First-principles data

Within r²SCAN+rVV10, nitrogen substituting for oxygen in quadruple perovskite Cu₃Cr₄LaO₁₂ (1 in 24) (remark: doubtful: it includes the strain energy of another functional's geometry) is found to have a substitution energy E_sub of 3.52 eV.
Neutral antisite arsenic on the indium sublattice (next to 1 As and 3 P) in GaIn₂P₂As in No. 8 (36-atom cell, from the pure elements) was studied in HSE (remark: doubtful: it includes the strain energy of another functional's geometry), where its energy of formation equals 2.35 eV.
SnPd₃Mg₂ in No. 12 was studied in SG4, where its near-Fermi-level density of states (DOS, window half-width ≈ 0.4 eV) equals 0.366 states/eV per atom.
A film, in (112̄0) orientation, of Ag₂LaCa₂Ge₂ (about 11 Å thick (on the ordered crystal's own axes)) was studied in mBEEF, where its calculated band gap equals 0.00 eV.
A neutral Al-on-Ta antisite in Mg2TaAlB8 in P6/mmm (48-atom cell) was studied in r²SCAN, where its near-Fermi-level density of states (DOS, window half-width ≈ 0.4 eV) equals 0.122 states/eV per atom.
the (010) GaZn₅Ca₆ surface in No. 65 (22.9 Å film) was studied in GGA-PBEsol, where its near-Fermi-level density of states (DOS, window half-width ≈ 0.2 eV) equals 0.667 states/eV per atom.
Rhenium substituting for nickel in L10 FeNi (1 in 16) was studied in r²SCAN+rVV10 (remark: doubtful), where its substitution energy E_sub equals 1.47 eV.
Within BEEF-vdW, the (100) LaTeSe₂O surface in No. 129 (8.2 Å film) is found to have a vacuum work function of 4.73 eV.
The (001) surface of Ag2CuIn4 in C2/m (10.5 Å film) was studied in HSE, where its calculated band gap equals 0.00 eV.
Within r²SCAN, a neutral antimony vacancy in PtLaSb in No. 186 (24-atom cell, from the pure elements) is found to have an energy of formation of 3.52 eV.
the (112̄0) Fe₃Ti₂Sb₂ surface in No. 160 (6.3 Å film) was studied in HSE, where its IP equals 4.35 eV.
Within GGA-PBEsol, fluorine substituting for oxygen (5-fold site) in Rb₂Sb₂Al₂O₇ in No. 164 (1 in 14) is found to have a substitution energy E_sub of 0.09 eV.
Within r²SCAN+rVV10, a two-dimensional structure of Bi₂Sb₄S₄Te₅ in No. 8 (1 layer) is found to have a harmonic mean of the directional hole effective masses of 0.297 m_e.
Within r²SCAN, a neutral palladium vacancy (next to 8 Pd and 4 Ti) in Pd₅Ti₂ in No. 2 (28-atom cell) is found to have a near-Fermi-level density of states (DOS, window half-width ≈ 0.4 eV) of 0.689 states/eV per atom.
Within r²SCAN, Ga₃AlBi₄O₁₂ in No. 3 is found to have a crystal density of 7.593 g/cm^3, an average nearest-neighbor distance ⟨d_NN⟩ of 1.901 Å, a cell length a of 5.128 Å, a length of lattice vector b of 9.951 Å, a length of lattice vector c of 5.417 Å and a β (conventional cell) of 90.36 degrees.
A neutral tellurium vacancy in InNaSeTe in No. 9 (32-atom cell) was studied in r²SCAN, where its average outward displacement of the defect's nearest neighbors equals -0.406 Å and its maximum host-atom displacement equals 1.350 Å.
Neutral antisite zirconium on the copper sublattice (next to 1 Cu, 2 S, 2 Te and 2 Zr) in ZrCu₂STe₂ in No. 2 (24-atom cell) was studied in AK13, where its net spin magnetization integrated over the cell equals 1 Bohr magnetons and its largest atomic spin magnetic moment equals 0.321 Bohr magnetons.
Within HSE, the (11-20) surface of AgCl in R3m (10.4 Å film) (remark: doubtful: it includes the strain energy of another functional's geometry) is found to have a surface energy σ of 0.20 J m⁻².
Within GGA-PBEsol, In₄SbTe₃ in No. 139 is found to have a mean atomic volume of 28.7 Å^3/atom.
Within HSE, LaCN₂F in No. 11 is found to have a shortest interatomic contact of 1.221 Å.
the (001) AlAg surface in No. 227 (6.0 Å film) was studied in HSE, where its vacuum work function equals 4.32 eV.
Cd₁₀S₂Te₃Se₅ in No. 6 was studied in Stillinger-Weber (force field), where its transverse elastic wave velocity in the polycrystal equals 2.220 km s⁻¹ and its Debye characteristic temperature from elastic data equals 239.8 K.
Within GGA-PBEsol, Au₂Y₃La in No. 123 is found to have a cell length a of 3.563 Å, a length of lattice vector c of 12.25 Å, a crystal density of 8.539 g/cm^3, an average nearest-neighbor distance ⟨d_NN⟩ of 3.132 Å and an average distance from Au to its 8 nearest neighbors of 3.066 Å.
A neutral Cu-on-Al antisite in Y2Cu7Al in P-4m2 (40-atom cell, from the pure elements) was studied in GGA-PBEsol, where its energy of formation equals 0.90 eV.